Calculations on La<sub>3</sub>Au<sub>3</sub>Bi<sub>4</sub> (100) (I-43d, #220) with r²SCAN yield a γ<sub>surf</sub> of 0.88 J m⁻².
With r²SCAN, we obtain for CsCu<sub>4</sub>S<sub>3</sub> (102) (P4/mmm, #123) a γ<sub>surf</sub> of 0.24 J m⁻².
Calculations on Mg<sub>2</sub>HgCdS<sub>4</sub> (102) (I-42m, #121) with r²SCAN yield a γ<sub>surf</sub> of 0.51 J m⁻².
With r2SCAN+U+rVV10, we obtain for spinel MnRh<sub>2</sub>O<sub>4</sub> (100) a γ<sub>surf</sub> of 1.90 J m⁻².
Calculations on Sc<sub>4</sub>TiCo<sub>5</sub> (110) (P4/mmm, #123) with r2SCAN+rVV10 yield a γ<sub>surf</sub> of 2.16 J m⁻².
Calculations on Th<sub>2</sub>RuAl<sub>3</sub> (11-22) (P6<sub>3</sub>/mmc, #194) with r²SCAN yield a γ<sub>surf</sub> of 1.39 J m⁻².
Calculations on Mo<sub>2</sub>OsB<sub>2</sub> (110) (Pnnm, #58) with r²SCAN yield a γ<sub>surf</sub> of 3.00 J m⁻².
With r2SCAN+rVV10, we obtain for La<sub>2</sub>Sc<sub>3</sub>Ga<sub>4</sub> (031) (P2<sub>1</sub>/c, #14) a γ<sub>surf</sub> of 1.42 J m⁻².
Calculations on MoCd<sub>11</sub>As<sub>24</sub> (010) (P2, #3) with r2SCAN+rVV10 yield a γ<sub>surf</sub> of 0.66 J m⁻².
Calculations on the (001) surface of LuTiO3Br (C2/m) with r²SCAN yield a γ<sub>surf</sub> of 0.19 J m⁻².
Calculations on Ti<sub>11</sub>IrB<sub>24</sub> (01-11) (R-3m, #166) with r²SCAN yield a γ<sub>surf</sub> of 2.87 J m⁻².
With r2SCAN+rVV10, we obtain for In<sub>5</sub>Bi<sub>2</sub>Te (301) (I4/mcm, #140) a γ<sub>surf</sub> of 0.46 J m⁻².
Calculations on Hf<sub>2</sub>Se<sub>3</sub>S<sub>3</sub> (001) (Pm, #6) with r2SCAN+rVV10 yield a γ<sub>surf</sub> of 0.16 J m⁻².
With r²SCAN, we obtain for Fe<sub>5</sub>Al<sub>4</sub> (301) (I4/mmm, #139) a γ<sub>surf</sub> of 1.70 J m⁻².
Calculations on Mg<sub>2</sub>Sn<sub>2</sub>AsP<sub>3</sub> (40-1) (C2, #5) with r2SCAN+rVV10 yield a γ<sub>surf</sub> of 0.92 J m⁻².
Calculations on the (110) surface of CuCrAs2Se6 (C2) with r2SCAN+rVV10 (remark: perhaps lowered by a distortion) yield a γ<sub>surf</sub> of 0.32 J m⁻².
Calculations on In<sub>8</sub>Mo(PF<sub>6</sub>)<sub>7</sub>F<sub>6</sub> (110) (P-1, #2) with r²SCAN yield a γ<sub>surf</sub> of 0.07 J m⁻².
Calculations on CaAl(HPO<sub>4</sub>)(PO<sub>4</sub>)·2H<sub>2</sub>O (10-2) (P2<sub>1</sub>, #4) with r2SCAN+rVV10 yield a γ<sub>surf</sub> of 0.63 J m⁻².
Calculations on LaOs<sub>2</sub>As<sub>2</sub> (100) (P4/nmm, #129) with r2SCAN+rVV10 yield a γ<sub>surf</sub> of 1.53 J m⁻².
Calculations on AgGaTeSe (011) (I2<sub>1</sub>2<sub>1</sub>2<sub>1</sub>, #24) with r2SCAN+rVV10 yield a γ<sub>surf</sub> of 0.42 J m⁻².
With r²SCAN, we obtain for Ti<sub>11</sub>Se<sub>4</sub> (001) (C2/m, #12) a γ<sub>surf</sub> of 1.25 J m⁻².
With r2SCAN+rVV10, we obtain for Zn<sub>4</sub>TeSe<sub>3</sub> (331) (P-43m, #215) a γ<sub>surf</sub> of 0.64 J m⁻².
With r²SCAN, we obtain for KBaAsO<sub>4</sub> (101) (Pnma, #62) a γ<sub>surf</sub> of 0.52 J m⁻².
With r²SCAN, we obtain for the (011) surface of Ca2Pd3 (Immm) a γ<sub>surf</sub> of 1.00 J m⁻².
Calculations on Nb<sub>21</sub>S<sub>8</sub> (310) (I4/m, #87) with r2SCAN+rVV10 yield a γ<sub>surf</sub> of 2.10 J m⁻².
With r²SCAN, we obtain for Fe<sub>4</sub>Ti<sub>2</sub>O<sub>9</sub> (11-1) (Cc, #9) a γ<sub>surf</sub> of 1.11 J m⁻².
Calculations on B1 PbSe (311) with r²SCAN yield a γ<sub>surf</sub> of 0.33 J m⁻².
Calculations on Mg<sub>16</sub>Sn<sub>8</sub>Ge<sub>8</sub>P<sub>31</sub>N (011) (P1, #1) with r²SCAN (remark: may be polar) yield a γ<sub>surf</sub> of 0.88 J m⁻².
With r²SCAN, we obtain for Fe<sub>5</sub>Ni<sub>7</sub> (31-2) (C2/m, #12) a γ<sub>surf</sub> of 2.23 J m⁻².
With r²SCAN, we obtain for BaMgO<sub>2</sub> (02-21) (P3<sub>1</sub>21, #152) a γ<sub>surf</sub> of 1.10 J m⁻².
With r²SCAN, we obtain for CuAl<sub>2</sub>S<sub>4</sub> (310) (Fd-3m, #227) (remark: perhaps lowered by a distortion) a γ<sub>surf</sub> of 0.50 J m⁻².
Calculations on Sc<sub>5</sub>O<sub>6</sub> (10-1) (C2/m, #12) with r²SCAN yield a γ<sub>surf</sub> of 1.12 J m⁻².